Calculated properties

Compound; Theory; Remark; Static relative permittivity εr
Ti0.59Al0.29Ta0.12O1.915 glass; r2SCAN; a learned potential made the glass; 18.6
Ge0.32Te0.34Se0.34 glass; r2SCAN; a learned potential made the glass; 15.8
amorphous Zn39Si35P26 oxide; r2SCAN; a learned potential made the glass; 6.35
amorphous Ti71La18Nb11 oxide; r2SCAN; a learned potential made the glass; 29.9
Hf0.5Ti0.3Sr0.2O1.8 glass; r2SCAN; a learned potential made the glass; 20.4
Hf0.61Al0.39O1.805 glass; r2SCAN; a learned potential made the glass; 15.4
amorphous Al64Zr36 oxide; r2SCAN; a learned potential made the glass; 13.3
Hf0.68Al0.17Si0.08Y0.07O1.88 glass; r2SCAN; a learned potential made the glass; 15.1
Si0.55Li0.33Y0.12O1.445 glass; r2SCAN; a learned potential made the glass; 6.93
Hf0.62Ti0.38O2 glass; r2SCAN; a learned potential made the glass; 21.2
amorphous Zr51Ta40Y9 oxide; r2SCAN; a learned potential made the glass; 19.8
glassy 32.5Ga2O3-38.4SiO2-29.1SnO2 (mol%); r2SCAN; a learned potential made the glass; 10.0
Sn0.61Hf0.27Zr0.12O2 glass; r2SCAN; a learned potential made the glass; 16.1
Al0.62Hf0.24Mg0.14O1.55 glass; r2SCAN; a learned potential made the glass; 10.8
amorphous As41Ge24Te27Se8; r2SCAN; a learned potential made the glass; 19.5
Ge0.42As0.24Se0.34 glass; r2SCAN; a learned potential made the glass; 19.7